HSE06 on r2SCAN geometries run on amorphous In-Zn oxide (In:Zn = 1:2), O atom (bonded to 2 In and 2 Zn at 1.89 to 2.30 Å), defect-free, quenched sample 2 (remark: such values missed their lab check; a learned potential made the glass) finished: quadrupole coupling C_Q of ¹⁷O = -2.13 MHz
r2SCAN run on ferroelectric LN, hafnium replacing lithium finished: Bader charge of the Hf atom (defect charge +3) = 2.71 e
RPBE//rev-vdW-DF2 run on SiH2I(ads) → SiH2(ads) + I(ads) on the Mo(110) surface (remark: the saddle is mainly another motion than the bond's breaking) finished: activation barrier from the adsorbed reactant = 0.50 eV
optB88-vdW//rev-vdW-DF2 run on reaction MoCl* → Mo* + Cl* on Si-terminated tetragonal MoSi2(112) precovered with 7.3 Si per nm², slab area 1.24 × 10⁻¹⁴ cm² per cell (remark: this method puts whole depositions too far uphill; the surface itself rearranges; the layer rearranges into a higher form than its reference, and a lower one may exist; the layer rearranges into a lower form than its reference; the search may have missed a lower arrangement of the layer; the products may have a lower form, or attract) finished: reaction energy (each species adsorbed separately) = 0.24 eV
HSE06 run on IGZO [P2/m, #10], antimony replacing gallium, cation-ordered structure, total magnetic moment 1 μB for q = +1 and 0 μB for q = 0 (remark: one charge is never the lowest (negative U)) finished: mass-weighted displacement ΔQ between the charge states (+1/0) = 3.40 amu^½ Å, largest displacement of an atom between the charge states (+1/0) = 0.22 Å
RPBE//rev-vdW-DF2 run on surface reaction NbI5* + H* → NbI4* + HI* on the Si-terminated NbSi2(10-12) surface (remark: further bonds break past the saddle) finished: activation barrier from the separately adsorbed reactants = 1.47 eV
HSE06 on r2SCAN geometries run on non-crystalline Ga-Zn oxide of metal composition Ga:Zn = 2:1, Zn atom (bonded to 4 O; to 5 O without the defect; 2.90 Å from the defect) at interstitial H (charge -1; as a hydroxyl; nearest metals Ga at 2.4 Å, Ga at 2.4 Å, Ga at 2.5 Å, Ga at 2.5 Å and Ga at 2.6 Å) (remark: such values missed their lab check; a learned potential made the glass; metals trap two of the electrons, and in HSE06 such forms are almost never as stable as charge +1) finished: quadrupole coupling C_Q of ⁶⁷Zn = -16.4 MHz
rev-vdW-DF2 run on low-cristobalite SiO2(101) (single-silanol coverage: 4.9 nm⁻²), band of the antisymmetric Ga-C stretch of CH3 bonded to Ga (one mode per cell) at the reacting site after the step O-H* + GaMe3 → O-GaMe2* + CH4, computational cell 1.6 nm² in area (remark: such values missed their lab check in r2SCAN+rVV10; the product may have lower forms) finished: harmonic wavenumber = 599 cm-1